Antisite N on the Al sublattice in wurtzite AlN (space group P6₃mc) (in its lowest form at each charge) was studied in HSE06 hybrid DFT (remark: not checked against measurements), where its lowest principal value of the elastic dipole tensor for q = +1, EF = E_VBM (positive = expansive) equals -16.0 eV, its middle eigenvalue of the elastic dipole tensor, charge state +1, EF at the valence band maximum (positive for lattice expansion) equals -10.2 eV and its most positive principal value of the elastic dipole tensor for charge state +1, Fermi level pinned at the VBM (positive for an expansive defect) equals 2.3 eV.
Interstitial H complexed with interstitial H in 4H-SiC (space group P6₃mc) (in its lowest form at each charge) was studied in r2SCAN meta-GGA (remark: not checked against measurements), where its algebraically smallest eigenvalue of Pij, the elastic dipole tensor, in the 0 charge state (positive if the crystal expands) equals 5.4 eV, its intermediate eigenvalue of the elastic dipole tensor in charge state 0 (positive for lattice expansion) equals 7.1 eV and its highest principal component of the elastic dipole tensor, P_max (charge state 0, positive for expansion of the host) equals 7.1 eV.
Cl replacing O complexed with N replacing O in m-ZrO₂ (in its lowest form at each charge) was studied in DD-r2SCAN (remark: not checked against measurements), where its algebraically smallest eigenvalue of Pij, the elastic dipole tensor, in the 0 charge state (positive if the crystal expands) equals -0.6 eV, its intermediate eigenvalue of the elastic dipole tensor in charge state 0 (positive for lattice expansion) equals 7.5 eV and its highest principal component of the elastic dipole tensor, P_max (charge state 0, positive for expansion of the host) equals 23.2 eV.
Ta replacing Al in alpha-Al₂O₃ (in its lowest form at each charge) was studied in HSE06 hybrid DFT (remark: not checked against measurements), where its lowest principal value of the elastic dipole tensor for q = +2, EF = E_VBM (positive = expansive) equals 10.4 eV, its middle eigenvalue of the elastic dipole tensor, charge state +2, EF at the valence band maximum (positive for lattice expansion) equals 10.4 eV and its most positive principal value of the elastic dipole tensor for charge state +2, Fermi level pinned at the VBM (positive for an expansive defect) equals 25.8 eV.
W replacing Hf complexed with interstitial O in monoclinic HfO₂ (in its lowest form at each charge) was studied in DD-r2SCAN (remark: the supercell may bias an open shell's anisotropy; not checked against measurements), where its lowest principal value of the elastic dipole tensor for q = -1, EF = E_VBM (positive = expansive) equals -9.9 eV, its middle eigenvalue of the elastic dipole tensor, charge state -1, EF at the valence band maximum (positive for lattice expansion) equals -4.7 eV and its most positive principal value of the elastic dipole tensor for charge state -1, Fermi level pinned at the VBM (positive for an expansive defect) equals 3.0 eV.
Within r2SCAN meta-GGA, interstitial H complexed with interstitial N in hexagonal GaN (in its lowest form at each charge) (remark: not checked against measurements) is found to have an algebraically smallest eigenvalue of Pij, the elastic dipole tensor, in the 0 charge state (positive if the crystal expands) of 12.1 eV, an intermediate eigenvalue of the elastic dipole tensor in charge state 0 (positive for lattice expansion) of 13.6 eV and a highest principal component of the elastic dipole tensor, P_max (charge state 0, positive for expansion of the host) of 24.9 eV.
Interstitial H in 3C-GaP (in the lowest form on its migration path) was studied in DFT (PBEsol) (remark: not checked against measurements), where its lowest principal value of the elastic dipole tensor for q = +1, EF = E_VBM (positive = expansive) equals 4.9 eV, its middle eigenvalue of the elastic dipole tensor, charge state +1, EF at the valence band maximum (positive for lattice expansion) equals 4.9 eV and its most positive principal value of the elastic dipole tensor for charge state +1, Fermi level pinned at the VBM (positive for an expansive defect) equals 9.1 eV.
Within DD-r2SCAN, a missing Si atom in beta-Si₃N₄ (in its lowest form at each charge) (remark: the supercell may bias an open shell's anisotropy; not checked against measurements) is found to have an algebraically smallest eigenvalue of Pij, the elastic dipole tensor, in the 0 charge state (positive if the crystal expands) of -10.4 eV, an intermediate eigenvalue of the elastic dipole tensor in charge state 0 (positive for lattice expansion) of 0.8 eV and a highest principal component of the elastic dipole tensor, P_max (charge state 0, positive for expansion of the host) of 2.5 eV.
A substitutional Ge atom complexed with a substitutional O atom in C (space group Fd3̄m) (in its lowest form at each charge) was studied in r2SCAN meta-GGA, where its algebraically smallest eigenvalue of Pij, the elastic dipole tensor, in the 0 charge state (positive if the crystal expands) equals 10.3 eV, its intermediate eigenvalue of the elastic dipole tensor in charge state 0 (positive for lattice expansion) equals 32.8 eV and its highest principal component of the elastic dipole tensor, P_max (charge state 0, positive for expansion of the host) equals 64.0 eV.
Interstitial vanadium in α-quartz SiO₂ (in the lowest form on its migration path) was studied in r2SCAN meta-GGA (remark: the supercell may bias an open shell's anisotropy; not checked against measurements), where its lowest principal value of the elastic dipole tensor for q = +2, EF = E_VBM (positive = expansive) equals -0.8 eV, its middle eigenvalue of the elastic dipole tensor, charge state +2, EF at the valence band maximum (positive for lattice expansion) equals 0.6 eV and its most positive principal value of the elastic dipole tensor for charge state +2, Fermi level pinned at the VBM (positive for an expansive defect) equals 5.5 eV.
An oxygen–zinc divacancy in InGaZnO₄ (space group P2/m) (with its cations ordered, in its lowest form at each charge) was studied in HSE06 hybrid DFT (remark: not checked against measurements), where its lowest principal value of the elastic dipole tensor for q = +2, EF = E_VBM (positive = expansive) equals -3.7 eV, its middle eigenvalue of the elastic dipole tensor, charge state +2, EF at the valence band maximum (positive for lattice expansion) equals 4.3 eV and its most positive principal value of the elastic dipole tensor for charge state +2, Fermi level pinned at the VBM (positive for an expansive defect) equals 11.0 eV.
N replacing Si in C11b MoSi₂ was studied in RPBE (remark: not checked against measurements), where its lowest eigenvalue of the elastic dipole tensor (positive for lattice expansion) equals -8.7 eV, its intermediate eigenvalue of the elastic dipole tensor (positive for lattice expansion) equals -8.7 eV and its highest principal component of the elastic dipole tensor, P_max (positive for expansion of the host) equals 12.2 eV.